Computed values

| compound | case | theory | remark | result |
|---|---|---|---|---|
| a-SiBCN containing 8 at.% H (Si$_{28}$B$_{24}$N$_{54}$C$_{8}$H$_{10}$ cell) | reaction B-N + H2 → B-H + H-N of one molecule with one B-N bond, at one 1.4 Å bond picked as typical, with the attacked B bonded to 2 N and 1 C, and the leaving N to 1 H, 1 B and 1 Si at angles of 120° and 123° to the bond, with the molecule beside it, before it reacts | r2SCAN+rVV10 | the glass is a bond-switching model | net Bader charge of the boron atom under attack 2.14 e; Bader charge of the leaving nitrogen -1.92 e; Bader charge on the attacking H atom of the molecule -0.02 e; Bader charge of the transferred hydrogen 0.00 e |
| borosilicate glass (Si$_{30}$B$_{8}$O$_{72}$ model, Si:B = 15:4) | reaction B-O + NH3 → B-NH2 + H-O of one molecule with one B-O bond, post-reaction structure for one representative 1.36 Å bond, target B linked to 3 O, leaving-group O linked to 1 B and 1 Si at 143° to that bond | r2SCAN+rVV10 | the glass is a bond-switching model | net Bader charge of the boron atom under attack 2.38 e; Bader charge of the leaving oxygen -1.48 e; Bader charge of the nitrogen from the molecule -1.65 e; Bader charge of the transferred hydrogen 0.64 e |